Q: What does optB88-vdW//rev-vdW-DF2 give for the reaction NH2NH* → NHNH* + H* on Pt(111) (remark: not checked against measurements)?
A: The reaction energy (each species adsorbed separately) is 0.43 eV.

Q: What does r2SCAN + T-matrix and Boltzmann transport give for a potassium-for-zinc substitution in B4 ZnO (direction-averaged, defect charge -1, carrier-phonon scattering not included) (remark: this method missed its lab check on dopants that give free carriers; the defect's scattering is probably a little low)?
A: The threshold defect concentration (lowering the lattice thermal conductivity at 300 K by 10%) is 1.2e+19 cm⁻³ and the threshold defect concentration (lowering the lattice thermal conductivity at 300 K by 50%) is 2.1e+20 cm⁻³.

Task: estimate the HSE06 result for N on O's site near the interface of amorphous Al2O3 on amorphous In3GaZn2O8 (2.4 Å into the amorphous In3GaZn2O8 from interface 1, at a site bonded to 2 Ga + 1 Zn) (remark: one site in one model; the glass itself may hold the carrier; includes a wider rearrangement of the stack; not converged with the cell's size; its depth differs with its charge; this method missed its lab check; includes rebonding).
Answer: mass-weighted displacement ΔQ between the charge states (+5/0) 33.8 amu^½ Å

Q: What does RPBE give for a N3≡Ga• dangling bond near the SiO2/GaN polar-face interfaces (0.7 Å into the GaN from interface 1, the Ga face, (0001), of GaN against SiO2, total charge 0, reaction: among the atoms of Ga-H + HF, a step that breaks Ga-O and F-H and forms Ga-F and H-H) (remark: one path at one site in one model; a more direct path may be much lower; the H2 is bound to the site; an end point may not be fully relaxed; the top is that of the reactants' approach, before the bond breaks; more than one step, with one saddle converged; the path dips below its end; not checked against measurements)?
A: The reverse barrier is 0.84 eV.

Q: What does r2SCAN with a full core hole give for an O atom (neighbours Ga at 1.88 Å (which has 4 O), Ga at 1.98 Å (4 O), Zn at 2.00 Å (4 O)) in amorphous gallium zinc oxide with an atomic Ga:Zn ratio of 5:1 (quenched, defect-free, sample ID 8, 1 eV broadening applied, energy calibrant: measured ZnO peak) (remark: not checked against measurements; a learned potential made the glass)?
A: The peak cross-section of the O K-edge absorption (1st of 3 peaks) is 1.35 Mb, the peak cross-section of the O K-edge absorption (2nd of 3 peaks) is 0.69 Mb and the peak cross-section of the O K-edge absorption (3rd of 3 peaks) is 0.54 Mb.

Q: What does r2SCAN+rVV10 give for HfS2 (P-3m1) (1T polytype, in shear on (0001) along [2-1-10], other stresses relaxed) (remark: the indices depend on the axes' setting, which may be turned 180° about c from the usual one)?
A: The strain energy (at 1.4% shear strain) is 0.1 meV/atom, the strain energy (at 3.5% shear strain) is 0.8 meV/atom, the strain energy (at 5.2% shear strain) is 1.8 meV/atom, the strain energy (at 6.1% shear strain) is 2.3 meV/atom, the strain energy (at 7% shear strain) is 2.9 meV/atom and the strain energy (at 8.4% shear strain) is 4.0 meV/atom.

Q: What does r²SCAN give for Ti substituting for Al at the Σ7 (321)[-111] symmetric tilt grain boundary in CsCl-type RuAl (one solute per 1.00 nm² of GB, occupying the Al site that is most compressed) (remark: not checked against measurements)?
A: The segregation energy from a substitutional site in bulk RuAl (negative if bound) is 0.34 eV.

Q: What does HSE06 give for O_i-Si_Al in corundum (alumina) (charge 0, spin 1/2, about C1 symmetry, nucleus: Al with 7 O at 1.87 to 2.15 Å, 1.87 Å from the atom with the most spin) (remark: this charge is never the stable one; the isotropic part lacks core polarization)?
A: The isotropic ²⁷Al hyperfine coupling a is -31.1 MHz and the axial ²⁷Al hyperfine coupling b (A∥ = a + 2b) is 0.86 MHz.

Q: What does LC-ωPBE-D3(BJ)/SMD//B3LYP-D4 give for the aqueous oxidation of the Si-Si bond of Si(OSiH3)(SiH3)(OH)-SiH3 (a cluster model of silicon with oxygen) by peracetic acid (3 further explicit waters, etchant at 1 mol/L, a second alternative to the lowest path found, one-step oxidation) (remark: this method missed its lab check)?
A: The Gibbs energy barrier at 25 °C (largest rise from the reactants or any minimum reached first) is 102.0 kJ/mol.

Task: estimate the r²SCAN result for Pt at the coincidence-site-lattice interface Ru(0001)/bcc Ta(110) (one solute per 0.76 nm² of interface, lattice-matched at 6:5 surface cells with a 19.5° twist, mismatch strain of 0.2% and -1.8% taken up by Ta) (remark: not checked against measurements; an idealized interface, with no sites tried inside the Ta; the conductor would break within itself first).
Answer: free-surface segregation energy from a substitutional site in bulk Ru (negative if bound) (solute on the Ru fracture surface) -0.71 eV

Q: What does DD-r2SCAN give for the Pb_Mg defect in magnesium oxide (total spin moment of 0 μB in the +2 charge state and 1 μB in the +1 charge state)?
A: The mass-weighted displacement ΔQ between the charge states (+2/+1) is 1.22 amu^½ Å and the largest displacement of an atom between the charge states (+2/+1) is 0.11 Å.

Task: estimate the r2SCAN+rVV10 result for the etch step (*N)2SiF2 + H2O(g) → (*N)SiF2(OH) + *NH (H2O breaking the Si-N back bond; once the site has reacted with 1 HF; the site also has a dative bond to *NH2) on β-Si3N4(0001) with 6.0 F and 6.0 NH per nm² (1.50 nm² cell).
Answer: Si-O distance at the transition state (a bond that the reaction forms) 1.83 Å, N-H distance at the transition state (a bond that the reaction forms) 1.55 Å, O-H distance at the transition state (a bond that the reaction breaks) 1.07 Å, Si-N distance at the transition state (a bond that the reaction breaks) 2.53 Å and lower bound on the transition state's imaginary frequency 299 cm-1

Task: estimate the HISS + transition-state theory with r2SCAN prefactors result for hydrogen interstitial defect in amorphous In-Sn-Zn oxide of metal composition In:Sn:Zn = 1:1:1 (realization no. 1 of the 150-atom cell) (remark: a learned potential made the glass; the activation energy is too high, to judge by measurements on In-Ga-Zn oxides).
Answer: activation energy of the defect's diffusivity (charge +1, 100 to 400 °C) 1.66 eV and log10 of the diffusivity's Arrhenius prefactor in cm²/s (charge +1, 100 to 400 °C) -1.0

Task: estimate the HSE06+D3(BJ)//r2SCAN+rVV10 result for Zn_4 cluster on the clean InP(110) surface (best structure from the search, no reaction with the substrate) (remark: the same calculation in r2SCAN+rVV10 missed its lab check; the intact adatom is only metastable; the flat form isn't level).
Answer: binding energy per atom against isolated adatoms (positive if bound) -0.03 eV

Task: estimate the r2SCAN+rVV10 result for the GaEt3 + clean Ni(111) adsorption system (molecular adsorption, coverage 1.20 nm⁻²) (remark: at best metastable, as a reacted form is lower in r2SCAN+rVV10).
Answer: deformation energy of the surface 0.21 eV, deformation energy of the adsorbate 1.03 eV, interaction energy of the deformed adsorbate and surface -2.95 eV and nonlocal dispersion term of the adsorption energy -0.82 eV

Task: estimate the HSE06 result for Y on Al's site next to a vacancy of N in wurtzite AlN (P63mc) (charge +2, spin 1/2, about Cs symmetry, nucleus: Y with 4 N at 2.14 to 2.83 Å, part of the defect, 3.16 Å from the atom with the most spin).
Answer: net spin on the atom (in its Voronoi cell) 0.206 electrons, net s spin on the atom (in its PAW sphere) 0.018 electrons, net p spin on the atom (in its PAW sphere) 0.072 electrons, net d spin on the atom (in its PAW sphere) 0.072 electrons and net f spin on the atom (in its PAW sphere) 0.002 electrons

Task: estimate the rev-vdW-DF2 result for HCOOH on the (111) surface of iridium precovered with 7.8 CO species per nm² (1.03 nm² of surface per periodic cell).
Answer: shortest bond from adsorbate O to surface Ir 2.21 Å, longest O-C bond length within the adsorbate 1.30 Å, C-H bond length within the adsorbate 1.10 Å and O-H bond length within the adsorbate 1.02 Å

Q: What does HSE06 give for an O vacancy near the interface of monoclinic HfO2(001) on amorphous SiO2 (1.5 Å into the monoclinic HfO2 from interface 1, at a site bonded to 3 Hf, Fermi level at the VBM of monoclinic HfO2, against O2 molecules) (remark: one site in one model; a lower state of another sort isn't counted; not checked against measurements)?
A: The formation energy (charge +2) is -0.52 eV.

Task: estimate the LAK on r2SCAN geometries result for the 60 Ga atoms in amorphous indium gallium oxide with an atomic In:Ga ratio of 1:5 (undefected host, quenched structure no. 3) (remark: such values missed their lab check; a learned potential made the glass).
Answer: mean size of the quadrupole coupling C_Q of ⁷¹Ga (over all) 17.1 MHz, mean size of the quadrupole coupling C_Q of ⁷¹Ga (over the 39 bonded to 4 O) 17.0 MHz and mean size of the quadrupole coupling C_Q of ⁷¹Ga (over the 20 bonded to 5 O) 17.3 MHz

Task: estimate the HSE06 result for the H_i defect in alpha-quartz germanium dioxide (atoms exchanged with reservoirs of the pure elements) (remark: not checked against measurements).
Answer: formation energy with Fermi level in mid gap -0.61 eV

Task: estimate the r²SCAN result for a Ga atom (bonded to 5 O; 3.84 Å from the defect) at an O vacancy (charge 0; the missing O was bonded to 4 Zn; nearest metals Zn at 1.6 Å, Zn at 1.7 Å, Zn at 1.8 Å, Zn at 1.8 Å and Ga at 3.5 Å) in In-Ga-Zn oxide (amorphous, 1:1:4 metal atomic ratio) (remark: not checked against measurements; a learned potential made the glass; with the core hole its sign may differ).
Answer: initial-state Ga 1s binding-energy shift (relative to its element's mean in the defect-free film) 0.18 eV and initial-state Ga 1s binding-energy shift (relative to the same atom without the defect) 0.01 eV

Task: estimate the PBEsol on r2SCAN geometries result for vacancy-mediated tungsten diffusion in niobium disilicide (P6_222) (substitutional on the Nb site, paired with V_Nb) (remark: not checked against measurements).
Answer: solute-vacancy binding energy (positive if they attract) 0.20 eV

Q: What does r2SCAN molecular dynamics give for a recoiling As atom in AlAs (F-43m) (bonded to 4 Al, 144-atom cell at 0 K, kicked along [0.17 -1 0.01], 48° from pointing at a bonded neighbour, on a line that passes 1.6 Å from the Al atom 4.4 Å ahead) (remark: not checked against measurements; from the kinematics of one head-on collision with a free atom)?
A: The minimum H ion energy to give the threshold recoil (for any lasting damage) is 313 eV, the minimum He ion energy to give the threshold recoil (for any lasting damage) is 85.2 eV, the minimum B ion energy to give the threshold recoil (for any lasting damage) is 37.2 eV, the minimum F ion energy to give the threshold recoil (for any lasting damage) is 25.4 eV, the minimum Ar ion energy to give the threshold recoil (for any lasting damage) is 18.1 eV and the minimum As ion energy to give the threshold recoil (for any lasting damage) is 16.4 eV.

Task: estimate the ωB97M-V//ωB97X-D3(BJ) result for the metathesis reaction SnH3Cl + BH3 → SnH4 + BH2Cl in the gas phase (remark: not checked against measurements).
Answer: reaction enthalpy at 298 K -16.1 kJ/mol, Gibbs energy of reaction at 100 °C and 1 bar -15.6 kJ/mol, Gibbs energy of reaction at 200 °C and 1 bar -15.3 kJ/mol, Gibbs energy of reaction at 300 °C and 1 bar -15.0 kJ/mol and Gibbs energy of reaction at 400 °C and 1 bar -14.6 kJ/mol